Simulation summary

Compound	Space group	Functional	Result
C$_{12}$H$_{13}$N$_3$O$_4$S	#2	hybrid DFT (HSE06)	theoretical minimum direct energy gap 2.15 eV; bandgap calculated with spin–orbit coupling (SOC) 2.06 eV
NaTl$_3$In$_2$Br$_6$	#12	r²SCAN+rVV10 shifted to the HSE06 gap	theoretical absorption threshold measured from the band-gap energy 0.08 eV; E$_{onset}$ (direct absorption, α = 10/μm) 3.13 eV; α$_{dir}$(589 nm) 0.00 per μm; photovoltaic efficiency limit of a 0.5 μm film from direct optical transitions 12.0 %
CaMgRh$_4$	#216	DFT (r2SCAN)	average Bader volume of Ca 12.1 Å^3; average Bader volume of Mg 6.4 Å^3; average Bader volume of Rh 20.4 Å^3
La$_2$MgAl$_2$	#65	DFT (r2SCAN)	average Bader volume of La 27.6 Å^3; average Bader volume of Mg 26.1 Å^3; average Bader volume of Al 28.8 Å^3
Ba(SCN)2	C2/c	DFT (r2SCAN)	ratio of bulk modulus to shear modulus 1.94; longitudinal sound velocity 3.43 km/s; transverse speed of sound 1.89 km/s; mean acoustic wave velocity 2.11 km/s; Debye temperature (Θ$_D$) 225 K; κ$_{ph}$,min 0.51 W m-1 K-1
CdFe$_2$I$_6$Cl$_2$	#147	r²SCAN+U+rVV10	energy separation to the next valence band of the same spin 0.00 eV
TlFeUSe$_3$	#63	r²SCAN+rVV10	V$_{zz}$ at the Tl nucleus 3.76 ×10²¹ V/m²; thallium electric field gradient (EFG) asymmetry parameter 0.16; V$_{zz}$ at the Fe nucleus -9.28 ×10²¹ V/m²; iron electric field gradient (EFG) asymmetry parameter 0.32
TlDySe2	R-3m	r²SCAN+rVV10	shortest Dy–Se distance 2.86 Å; shortest Tl–Se distance 3.29 Å